Computed values

hydroxylated m-HfO$_{2}$($\bar{1}$11) with terminal and bridging OH coverages of 2.3 and 2.3 nm⁻², surface O atom (bonded to Hf, and to Zr of the adsorbate; accepting an H bond from O; level with the adsorbate-free surface's top heavy atom) beside the adsorbed product of the step O-H* + ZrCp(NMe2)3 → O-Zr(C5H5)(NMe2)2* + HNMe2, areal coverage of 0.76 per square nanometer by PBEsol ΔSCF on r2SCAN+rVV10 geometries (remark: its lab check passed, but had no case like this; the product may have lower forms) -> O 1s core ionization energy (relative to the vacuum level of the surface with no adsorbate, calibrated using one experimental peak) 534.87 eV, O 1s binding energy shift relative to the substrate peak -0.48 eV
fluorinated anatase TiO$_{2}$(101) slab with F densities of 5.2 nm⁻² (terminal) and 5.2 nm⁻² (bridging), O atom (in Cl2MoO2; bonded to Mo, and to 2 Ti of the surface) of reacted MoO2Cl2 (turned into Cl2FMoO2 (with F from the slab, on F and Ti)), areal coverage of 0.86 per square nanometer by r2SCAN ΔSCF on r2SCAN+rVV10 geometries (remark: its lab check passed, but had no case like this; other products may be lower) -> O 1s core ionization energy (relative to the vacuum level of the surface with no adsorbate, calibrated using one experimental peak) 537.48 eV, O 1s binding energy shift relative to the substrate peak 0.14 eV, initial-state contribution to the substrate-referenced oxygen 1s binding-energy shift 0.02 eV, O 1s XPS shift due to final-state effects, measured from the substrate's own peak 0.12 eV
α-cristobalite SiO2(101) with 4.9 single silanols per nm², surface O atom (bonded to Si, and to Hf of the adsorbate; 0.3 Å below the adsorbate-free surface's top heavy atom) beside the adsorbed product of the step O-Hf(NEt2)3* + H2S → O-Hf(NEt2)2(SH)* + HNEt2 (earlier: Hf(NEt2)4 binds at O-H and loses NEt2 as HNEt2), coverage 0.61 per nm² by r2SCAN ΔSCF on r2SCAN+rVV10 geometries (remark: its lab check passed, but had no case like this; the product may have lower forms) -> O 1s core ionization energy (relative to the vacuum level of the surface with no adsorbate, calibrated using one experimental peak) 536.37 eV, O 1s binding energy shift relative to the substrate peak -1.60 eV, initial-state contribution to the substrate-referenced oxygen 1s binding-energy shift -0.89 eV, O 1s XPS shift due to final-state effects, measured from the substrate's own peak -0.71 eV
Si0.5Ge0.5(100), with OH on each dimer's Si and H on its Ge, on alternate sides of the row, surface O atom (bonded to H, and to Al of the adsorbate; accepting an H bond from O; 0.9 Å above the adsorbate-free surface's top heavy atom) beside reacted AlEt3 (split into C4H11AlO (with OH from the slab, with no bond to the surface) and C2H5 (on Si)), coverage 0.82 per nm² by PBEsol ΔSCF on r2SCAN+rVV10 geometries (remark: its lab check passed, but had no case like this; one random arrangement of the alloy; other products may be lower) -> O 1s core ionization energy (relative to the vacuum level of the surface with no adsorbate, calibrated using one experimental peak) 536.35 eV